DFT results

DD-RSH-CAM predicts that the point defect Re_Hf in ferroelectric orthorhombic HfO2 has a zero-phonon transition energy for electron capture by the q = +1 defect of 3.66 eV, a Franck–Condon shift for electron capture at charge +1 of 1.80 eV, a mean energy of the phonons coupled to electron capture by a center of charge +1 of 64 meV, a lower bound on the HR factor for electron capture at charge +1 of 28.1, a classical NMP barrier (e⁻ capture, initial charge state +1) of 0.48 eV and an emission peak energy for radiative electron capture in charge state +1 of 1.85 eV.
HSE06 gives the point defect Ta_Ge in ordered Ge0.25Si0.75 (P-4m2) (ordered phase of the alloy) (remark: this method missed its lab check on levels) a zero-phonon energy for hole capture at a centre of charge -1 of 0.66 eV, a relaxation energy for hole capture in charge state -1 of 0.05 eV, an emission peak energy for radiative hole capture in charge state -1 of 0.61 eV and a full width at half maximum of the emission band at room temperature for hole capture at charge -1 of 0.11 eV.
r2SCAN with HSE06 band edges gives Ag on La's site in hexagonal La2O3 (P-3m1) a zero-phonon transition energy for electron capture by the q = 0 defect of 3.37 eV, a Franck–Condon shift for electron capture at charge 0 of 1.26 eV, a mean energy of the phonons coupled to electron capture by a center of charge 0 of 62 meV, a lower bound on the HR factor for electron capture at charge 0 of 20.1, a classical NMP barrier (e⁻ capture, initial charge state 0) of 0.89 eV and a photoluminescence linewidth at room temperature for recombination of a conduction-band electron with the defect in charge state 0 of 0.72 eV.
r2SCAN with HSE06 band edges predicts that the point defect Pd_Si in α-quartz O2Si (P3_221) has a zero-phonon transition energy for electron capture by the q = 0 defect of 4.68 eV, a Franck–Condon shift for electron capture at charge 0 of 0.96 eV, a mean energy of the phonons coupled to electron capture by a center of charge 0 of 95 meV, a classical NMP barrier (e⁻ capture, initial charge state 0) of 3.58 eV and a photoluminescence linewidth at room temperature for recombination of a conduction-band electron with the defect in charge state 0 of 0.73 eV.
DD-RSH-CAM predicts that the point defect Bi_P in zinc-blende InP has a zero-phonon transition energy for electron capture by the q = +1 defect of 1.28 eV, a Franck–Condon shift for electron capture at charge +1 of 0.14 eV, a mean energy of the phonons coupled to electron capture by a center of charge +1 of 26 meV, a lower bound on the HR factor for electron capture at charge +1 of 5.3, a classical NMP barrier (e⁻ capture, initial charge state +1) of 2.34 eV and an emission peak energy for radiative electron capture in charge state +1 of 1.14 eV.
DD-RSH-CAM predicts that the point defect Cl_i in zircon-type HfO4Si (remark: a lower state may be missing; this method missed its lab check on levels) has a zero-phonon transition energy for electron capture by the q = 0 defect of 5.01 eV, a Franck–Condon shift for electron capture at charge 0 of 1.98 eV, a mean energy of the phonons coupled to electron capture by a center of charge 0 of 63 meV, a lower bound on the HR factor for electron capture at charge 0 of 31.6, a classical NMP barrier (e⁻ capture, initial charge state 0) of 1.16 eV and an emission peak energy for radiative electron capture in charge state 0 of 3.03 eV.
HSE06 gives the point defect N_i in alpha-Al2O3 (R-3c) (remark: a lower state may be missing; this method missed its lab check on levels) a zero-phonon transition energy for electron capture by the q = 0 defect of 4.27 eV, a Franck–Condon shift for electron capture at charge 0 of 1.96 eV, a mean energy of the phonons coupled to electron capture by a center of charge 0 of 90 meV, a lower bound on the HR factor for electron capture at charge 0 of 21.8, a classical NMP barrier (e⁻ capture, initial charge state 0) of 0.68 eV and an emission peak energy for radiative electron capture in charge state 0 of 2.31 eV.
r2SCAN+rVV10 with HSE06 band edges gives Re on Ge's site in α-GeTe (R3m) (remark: a charge may not be stable; this method missed its lab check on levels) a zero-phonon transition energy for electron capture by the q = +1 defect of 0.40 eV, a Franck–Condon shift for electron capture at charge +1 of 0.08 eV and a photoluminescence linewidth at room temperature for recombination of a conduction-band electron with the defect in charge state +1 of 0.15 eV.
HSE06 gives the point defect Na_Al in zinc-blende AlAs (F-43m) a zero-phonon transition energy for electron capture by the q = -1 defect of 1.11 eV, a Franck–Condon shift for electron capture at charge -1 of 0.28 eV, a mean energy of the phonons coupled to electron capture by a center of charge -1 of 33 meV, a lower bound on the HR factor for electron capture at charge -1 of 8.4, a classical NMP barrier (e⁻ capture, initial charge state -1) of 0.62 eV and an emission peak energy for radiative electron capture in charge state -1 of 0.83 eV.
HSE06 gives H on O's site in rutile TiO2 (P42/mnm) (remark: this method missed its lab check on levels) a zero-phonon energy for hole capture at a centre of charge 0 of 3.11 eV, a relaxation energy for hole capture in charge state 0 of 0.95 eV, a mean phonon energy of the q → q + 1 hole-capture transition with q = 0 of 85 meV, a Huang–Rhys factor (lower bound) for hole capture in the 0 charge state of 11.2, a classical nonradiative hole-trapping barrier (defect charge 0 before capture) of 1.24 eV and an emission peak energy for radiative hole capture in charge state 0 of 2.17 eV.
HSE06 predicts that the point defect W_i in ordered Hf0.5Zr0.5O2 (P-1) (ordered phase of the alloy) (remark: a lower state may be missing; this method missed its lab check on levels) has a zero-phonon transition energy for electron capture by the q = +4 defect of 3.04 eV, a Franck–Condon shift for electron capture at charge +4 of 0.94 eV, a mean energy of the phonons coupled to electron capture by a center of charge +4 of 67 meV, a lower bound on the HR factor for electron capture at charge +4 of 14.1, a classical NMP barrier (e⁻ capture, initial charge state +4) of 1.16 eV and an emission peak energy for radiative electron capture in charge state +4 of 2.10 eV.
DD-RSH-CAM gives Ag on Ta's site in B-Ta2O5 (C2/c) a zero-phonon transition energy for electron capture by the q = -2 defect of 3.37 eV, a Franck–Condon shift for electron capture at charge -2 of 1.08 eV, a mean energy of the phonons coupled to electron capture by a center of charge -2 of 80 meV, a lower bound on the HR factor for electron capture at charge -2 of 13.4, a classical NMP barrier (e⁻ capture, initial charge state -2) of 1.21 eV and an emission peak energy for radiative electron capture in charge state -2 of 2.29 eV.
r2SCAN with HSE06 band edges predicts that the point defect Ar_i in monoclinic O2Zr (P2_1/c) (remark: the carriers may be the host's own; a lower state may be missing) has a zero-phonon transition energy for electron capture by the q = +2 defect of 3.33 eV and a Franck–Condon shift for electron capture at charge +2 of 3.03 eV.
HSE06 gives the point defect S_O in alpha-Ga2O3 (R-3c) (remark: an unsure finite-size correction) a zero-phonon transition energy for electron capture by the q = +6 defect of 3.24 eV, a Franck–Condon shift for electron capture at charge +6 of 2.75 eV, a mean energy of the phonons coupled to electron capture by a center of charge +6 of 13 meV, a lower bound on the HR factor for electron capture at charge +6 of 203.7 and a classical NMP barrier (e⁻ capture, initial charge state +6) of 0.02 eV.
HSE06 predicts that Pb on Ga's site in CuAu-ordered GaAlAs2 (P-4m2) (an ordered alloy) (remark: this method missed its lab check on levels) has a zero-phonon energy for hole capture at a centre of charge 0 of 1.36 eV, a relaxation energy for hole capture in charge state 0 of 0.20 eV, a mean phonon energy of the q → q + 1 hole-capture transition with q = 0 of 28 meV, a Huang–Rhys factor (lower bound) for hole capture in the 0 charge state of 7.1, a classical nonradiative hole-trapping barrier (defect charge 0 before capture) of 1.65 eV and an emission peak energy for radiative hole capture in charge state 0 of 1.16 eV.
r2SCAN with HSE06 band edges gives the point defect Ru_i in diamond cubic Si (remark: a lower state may be missing) a zero-phonon transition energy for electron capture by the q = +1 defect of 0.87 eV, a Franck–Condon shift for electron capture at charge +1 of 0.05 eV and a photoluminescence linewidth at room temperature for recombination of a conduction-band electron with the defect in charge state +1 of 0.12 eV.
r2SCAN with HSE06 band edges predicts that the point defect Mn_Si in alpha-N4Si3 (at the 6c position, 4 × N at ⟨d⟩ = 1.74 Å) (remark: this method missed its lab check on levels) has a zero-phonon energy for hole capture at a centre of charge -2 of 3.71 eV, a relaxation energy for hole capture in charge state -2 of 0.80 eV, a mean phonon energy of the q → q + 1 hole-capture transition with q = -2 of 92 meV, a Huang–Rhys factor (lower bound) for hole capture in the -2 charge state of 8.7, a classical nonradiative hole-trapping barrier (defect charge -2 before capture) of 2.63 eV and a full width at half maximum of the emission band at room temperature for hole capture at charge -2 of 0.66 eV.
HSE06 gives Mg on Si's site in Si2CN4 (Aea2) a zero-phonon transition energy for electron capture by the q = -1 defect of 4.27 eV, a Franck–Condon shift for electron capture at charge -1 of 1.05 eV, a mean energy of the phonons coupled to electron capture by a center of charge -1 of 100 meV, a lower bound on the HR factor for electron capture at charge -1 of 10.5, a classical NMP barrier (e⁻ capture, initial charge state -1) of 2.47 eV and an emission peak energy for radiative electron capture in charge state -1 of 3.22 eV.
DD-RSH-CAM gives the point defect Ca_Sn in ordered inverse spinel O4SnZn2 (P4_122) (remark: a charge may not be stable) a zero-phonon energy for hole capture at a centre of charge 0 of 2.40 eV, a relaxation energy for hole capture in charge state 0 of 1.76 eV, a mean phonon energy of the q → q + 1 hole-capture transition with q = 0 of 71 meV, a Huang–Rhys factor (lower bound) for hole capture in the 0 charge state of 24.8 and a classical nonradiative hole-trapping barrier (defect charge 0 before capture) of 0.06 eV.
r2SCAN with HSE06 band edges predicts that the point defect Ba_Si in 4H-CSi (at the 2a Wyckoff position with 4 C nearest neighbours, average distance 1.88 Å) has a zero-phonon energy for hole capture at a centre of charge -1 of 1.66 eV, a relaxation energy for hole capture in charge state -1 of 0.27 eV, a mean phonon energy of the q → q + 1 hole-capture transition with q = -1 of 81 meV, a classical nonradiative hole-trapping barrier (defect charge -1 before capture) of 1.82 eV and a full width at half maximum of the emission band at room temperature for hole capture at charge -1 of 0.36 eV.
r2SCAN with HSE06 band edges gives the point defect P_B in cubic AsB (F-43m) a zero-phonon transition energy for electron capture by the q = +2 defect of 0.93 eV.
DD-RSH-CAM gives interstitial Cu in alpha-quartz GeO2 (P3121) (remark: a lower state may be missing; this method missed its lab check on levels) a zero-phonon energy for hole capture at a centre of charge +1 of 4.81 eV, a relaxation energy for hole capture in charge state +1 of 1.38 eV, a mean phonon energy of the q → q + 1 hole-capture transition with q = +1 of 60 meV, a classical nonradiative hole-trapping barrier (defect charge +1 before capture) of 2.15 eV, an emission peak energy for radiative hole capture in charge state +1 of 3.44 eV and a full width at half maximum of the emission band at room temperature for hole capture at charge +1 of 0.75 eV.
HSE06 predicts that Na on Y's site in YAG (Y3Al5O12) (Ia-3d) has a zero-phonon transition energy for electron capture by the q = -1 defect of 4.94 eV, a Franck–Condon shift for electron capture at charge -1 of 1.30 eV, a mean energy of the phonons coupled to electron capture by a center of charge -1 of 67 meV, a lower bound on the HR factor for electron capture at charge -1 of 19.5, a classical NMP barrier (e⁻ capture, initial charge state -1) of 2.55 eV and an emission peak energy for radiative electron capture in charge state -1 of 3.64 eV.
r2SCAN with HSE06 band edges gives Ta on Y's site in rhombohedral YOF (R-3m) a zero-phonon energy for hole capture at a centre of charge +1 of 4.55 eV, a relaxation energy for hole capture in charge state +1 of 1.37 eV, a mean phonon energy of the q → q + 1 hole-capture transition with q = +1 of 69 meV, a Huang–Rhys factor (lower bound) for hole capture in the +1 charge state of 20.0, a classical nonradiative hole-trapping barrier (defect charge +1 before capture) of 1.85 eV and a full width at half maximum of the emission band at room temperature for hole capture at charge +1 of 0.77 eV.
HSE06 gives the point defect Pb_Al in w-AlN (remark: a charge may not be stable; this method missed its lab check on levels) a zero-phonon energy for hole capture at a centre of charge 0 of 3.48 eV, a relaxation energy for hole capture in charge state 0 of 0.89 eV, a mean phonon energy of the q → q + 1 hole-capture transition with q = 0 of 75 meV, a Huang–Rhys factor (lower bound) for hole capture in the 0 charge state of 12.0, a classical nonradiative hole-trapping barrier (defect charge 0 before capture) of 1.87 eV and an emission peak energy for radiative hole capture in charge state 0 of 2.58 eV.
DD-RSH-CAM predicts that the point defect F_i in wurtzite GaN (P6_3mc) (remark: a lower state may be missing; a charge may not be stable; this method missed its lab check on levels) has a zero-phonon transition energy for electron capture by the q = 0 defect of 2.54 eV, a Franck–Condon shift for electron capture at charge 0 of 1.88 eV, a mean energy of the phonons coupled to electron capture by a center of charge 0 of 41 meV, a lower bound on the HR factor for electron capture at charge 0 of 46.0 and a classical NMP barrier (e⁻ capture, initial charge state 0) of 0.06 eV.
r2SCAN+rVV10 with HSE06 band edges predicts that the point defect Br_Se in AsGeSe (Pnna) (remark: this method missed its lab check on levels) has a zero-phonon energy for hole capture at a centre of charge -1 of 1.50 eV, a relaxation energy for hole capture in charge state -1 of 0.25 eV, a mean phonon energy of the q → q + 1 hole-capture transition with q = -1 of 18 meV, a classical nonradiative hole-trapping barrier (defect charge -1 before capture) of 1.55 eV and a full width at half maximum of the emission band at room temperature for hole capture at charge -1 of 0.27 eV.
HSE06 gives the point defect B_i in ordered Sc0.125Al0.875N (Cm) (ordered phase of the alloy) (remark: a lower state may be missing; this method missed its lab check on levels) a zero-phonon transition energy for electron capture by the q = +3 defect of 2.89 eV, a Franck–Condon shift for electron capture at charge +3 of 0.82 eV, a mean energy of the phonons coupled to electron capture by a center of charge +3 of 72 meV, a lower bound on the HR factor for electron capture at charge +3 of 11.4, a classical NMP barrier (e⁻ capture, initial charge state +3) of 1.30 eV and an emission peak energy for radiative electron capture in charge state +3 of 2.07 eV.
HSE06 predicts that the point defect Ru_i in wurtzite CdS (P6_3mc) (remark: a lower state may be missing; this method missed its lab check on levels) has a zero-phonon energy for hole capture at a centre of charge 0 of 1.93 eV, a relaxation energy for hole capture in charge state 0 of 0.47 eV, a mean phonon energy of the q → q + 1 hole-capture transition with q = 0 of 23 meV, a classical nonradiative hole-trapping barrier (defect charge 0 before capture) of 1.14 eV, an emission peak energy for radiative hole capture in charge state 0 of 1.46 eV and a full width at half maximum of the emission band at room temperature for hole capture at charge 0 of 0.38 eV.
DD-RSH-CAM predicts that the point defect Ta_In in ZB AsIn (remark: this method missed its lab check on levels) has a zero-phonon energy for hole capture at a centre of charge +1 of 0.33 eV, a relaxation energy for hole capture in charge state +1 of 0.15 eV, a mean phonon energy of the q → q + 1 hole-capture transition with q = +1 of 25 meV, a Huang–Rhys factor (lower bound) for hole capture in the +1 charge state of 5.9 and a classical nonradiative hole-trapping barrier (defect charge +1 before capture) of 0.06 eV.
HSE06 predicts that the point defect Sb_Y in Al3N4Y (Cm) (ordered phase of the alloy) (remark: a charge may not be stable) has a zero-phonon energy for hole capture at a centre of charge +1 of 2.63 eV, a relaxation energy for hole capture in charge state +1 of 1.15 eV, a mean phonon energy of the q → q + 1 hole-capture transition with q = +1 of 61 meV, a Huang–Rhys factor (lower bound) for hole capture in the +1 charge state of 19.1, a classical nonradiative hole-trapping barrier (defect charge +1 before capture) of 0.47 eV and an emission peak energy for radiative hole capture in charge state +1 of 1.47 eV.
HSE06 predicts that the point defect Ni_Ta in orthorhombic N5Ta3 (Wyckoff position 8f, coordinated by 6 N at 2.09 Å on average) (remark: this method missed its lab check on levels) has a zero-phonon transition energy for electron capture by the q = -2 defect of 1.24 eV, a Franck–Condon shift for electron capture at charge -2 of 0.84 eV, a mean energy of the phonons coupled to electron capture by a center of charge -2 of 68 meV, a lower bound on the HR factor for electron capture at charge -2 of 12.2 and a classical NMP barrier (e⁻ capture, initial charge state -2) of 0.05 eV.